{"formula": "reaction H2* + I* → HI* + H* on Si-terminated Mo3Si(110)", "xc": "harmonic transition-state theory on r2SCAN+rVV10//rev-vdW-DF2", "remark": "the same calculation in rev-vdW-DF2 missed its lab check on barriers", "common logarithm of the rate constant of the forward reaction in s⁻¹ per site, at 200 °C and unit coverages": 0.5, "common logarithm of the rate constant of the forward reaction in s⁻¹ per site, at 300 °C and unit coverages": 2.6, "common logarithm of the rate constant of the forward reaction in s⁻¹ per site, at 400 °C and unit coverages": 4.1, "log₁₀(k_−1/s⁻¹), reverse step, per site with θ = 1 for each reacting adsorbate, T = 300 °C": 12.7}
{"formula": "wurtzite Al0.75Sc0.25N doped with Hf (12.5% of cation sites), charge-compensated by cation vacancies (4.17% of cation sites)", "case": "unstressed single-domain crystal, disorder represented by a single Al28Sc12Hf6N48 quasirandom cell", "xc": "r2SCAN+rVV10", "remark": "not checked against measurements", "C11 [GPa]": 286, "C12 [GPa]": 161, "C13 [GPa]": 126, "C33 [GPa]": 194, "C44 [GPa]": 112}
{"formula": "one Ga atom on free-standing pristine monolayer 1H-WS2", "xc": "rev-vdW-DF2 on r2SCAN+rVV10 geometries", "remark": "the same calculation in r2SCAN+rVV10 missed its lab check", "Eb at the lowest-energy site, relative to the free atom (positive = bound) [eV]": 0.89, "relative energy of the permeation transition state (reference: isolated atom) [eV]": 4.98}
{"formula": "gaseous tetrakis(tert-butoxo)zirconium (Zr(OtBu)4)", "case": "O atom (bonded to C and Zr; one of 4 alike), isolated, in vacuum", "xc": "PBEsol ΔSCF on r2SCAN+rVV10 geometries", "remark": "its lab check passed, but lacked some of these elements", "O 1s photoelectron peak position on a vacuum-referenced binding-energy scale calibrated with one experimental line [eV]": 536.22, "O 1s CLS relative to O coordinated to 2 H in an isolated H2O molecule [eV]": -3.68}
{"formula": "aluminium (Al)", "sg": "Fm-3m, no. 225", "case": "cleavage along a (111) plane doped with Mg at Al sites, Mg coverage 3.63 atoms nm⁻² or 1 per 4 primitive 1×1 cells, no net cell charge, cleavage through a 2.30 Å interlayer gap", "xc": "r2SCAN meta-GGA", "remark": "this method missed its lab check", "relaxed ΔW_sep per Mg atom (bulk-to-surface E_seg, negative if embrittling) [eV]": -0.31, "relative shift of the relaxed separation work from the pure-crystal value [%]": -9.7}
{"formula": "polar orthorhombic (Pca2_1) ZrO2, Mo on 12.5% of cation sites, compensating cation vacancies on 6.25% of cation sites", "case": "relaxed lattice parameters and positions (zero stress), one Zr26Mo4O64 SQS, no configurational averaging", "xc": "r2SCAN meta-GGA", "remark": "not checked against measurements; uncertain, as one strain is very soft", "Hill-averaged bulk modulus [GPa]": 147, "Hill shear modulus, GH [GPa]": 65}
{"formula": "a free-standing (112) film of 6 cation layers cut from anatase (I41/amd) TiO2", "case": "with 1 HF taken up on each face per 29 Å² cell", "xc": "PBEsol on r2SCAN+rVV10 geometries", "remark": "not checked against measurements; sensitive to the arrangement of H", "magnitude of the vacuum potential step across the slab [eV]": 0.01}
{"formula": "ZnF2 (110) surface", "case": "ligand transfer F* + TiCl4 → Cl* + TiFCl3, which hands Cl to a top Zn atom (originally bonded to 5 F), 1.65 nm² surface cell", "xc": "RPBE//r2SCAN+rVV10", "remark": "not checked against measurements", "energy of adsorption before the reaction step (negative if bound) [eV]": 0.17, "reaction energy at infinite separation of both reactants and products [eV]": -0.18, "energy change from the separated reactants to the products as adsorbed, desorption not included [eV]": 1.60, "desorption energy of the volatile product [eV]": -1.78}
{"formula": "the aqueous reaction HF + Ga(OH)2(SbH2)(H2O) → GaF(OH)2(H2O) + SbH3", "case": "undissociated molecules at 1 mol/L in pure water, no explicit solvent", "xc": "DLPNO-CCSD(T)/CBS//B3LYP-D4 plus ωB97M-V/SMD solvation", "remark": "checked against only a few measurements; the continuum hydrates HF too weakly", "ΔG at 25 °C [kJ/mol]": -35.7}
{"formula": "gaseous HfH2", "case": "name: hafnium dihydride", "xc": "binary-encounter-Bethe (BEB) theory on Hartree-Fock orbitals with an ωB97M-V threshold", "remark": "not checked against measurements; Hartree-Fock's electronic state may differ from DFT's; spin-contaminated", "maximum total electron-impact ionization cross section [Å²]": 7.00, "electron energy E_max at peak ionization cross section [eV]": 50}
{"formula": "Y_Hf–V_O pair at the 180° domain wall lying in the (100) plane of the polar o-phase (Pca2₁) of HfO2", "case": "tetragonal order retained and polar layers in registry across the DW, defect charge +1, sites (0.5, 0, 0.5) and (0.25, -0.25, 0.75) of the nonpolar reference cell, O site coordination 3, 1 pair/51 Å² of DW, DW propagation by intra-tetrahedral O displacement", "xc": "LDA on r2SCAN+rVV10 geometries", "remark": "not checked against measurements; depends on the cell's width", "barrier to domain-wall motion in the defect-free reference, same wall area [eV]": 0.316}
{"formula": "amorphous-phase InGaZnO4", "case": "Ga atom (bonded to 5 O at 1.90 to 2.11 Å), quenched structure 4, no defects", "xc": "r2SCAN with semicore states", "remark": "such values missed their lab check; a learned potential made the glass", "C_Q (e²qQ/h) of ⁷¹Ga [MHz]": -11.2}
{"formula": "CH3OH* → CH3* + OH* on Mo(110) precovered with 7.1 F atoms/nm²", "case": "surface cell area 1.12 nm²", "xc": "rev-vdW-DF2", "remark": "the barrier may be too high, as the path starts above the reactants' lowest state; the layer rearranges into a higher form than its reference, and a lower one may exist", "breaking C-O bond distance at the TS [Å]": 2.15, "absolute value of the transition-state imaginary frequency, frozen slab [cm⁻¹]": 393, "net atomic Bader charges summed over the adsorbate in the transition state [e]": -0.32, "ZPE correction to Ea,fwd [eV]": -0.18}
{"formula": "third intermediate in the aqueous cleavage of the Si-N bond of Si(NH2)2-NH in the ring Si(NH2)2NH(SiH2NH)2 (a cluster model of silicon nitride) by water (helped by H3PO4)", "case": "3 further explicit waters, etchant at 1 mol/L, associative path; at this point: adduct", "xc": "ωB97M-V/SMD//B3LYP-D4", "Si-N Wiberg bond order (bond to the leaving group)": 0.49, "charge of the central Si in Knizia's intrinsic atomic orbital scheme [e]": 1.75, "IAO charge on the leaving N [e]": -0.96, "Wiberg bond index of the newly formed Si–O bond": 0.80}
{"formula": "Pca2₁ Hf0.5Zr0.5O2 with 6.25% Ce on the cation sites", "case": "(111)-oriented film at +3% epitaxial strain, biaxial, one Hf15Zr15Ce2O64 special quasirandom structure, uniform switching through the t-phase", "xc": "r2SCAN meta-GGA", "remark": "the same calculation in r2SCAN+rVV10 missed its lab check; the tetragonal structure is no minimum here, so the path may pass by others; real films switch at far lower fields", "Ec,int from the path's maximum slope, forward direction [MV/cm]": 3.7, "backward-switching intrinsic Ec, from the steepest gradient of the energy–polarization path [MV/cm]": 6.7}
{"formula": "near-interfacial V_O in an amorphous HfO2/InGaZnO4 bilayer, both layers amorphous", "case": "0.0 Å into the amorphous HfO2 from interface 1, at a site bonded to 2 Hf + 1 In + 1 Zn, Fermi level at the VBM of amorphous InGaZnO4, against O2 molecules", "xc": "HSE06 hybrid DFT", "remark": "one site in one model; includes a wider rearrangement of the stack; not checked against measurements", "formation energy (q = 0) [eV]": 3.25}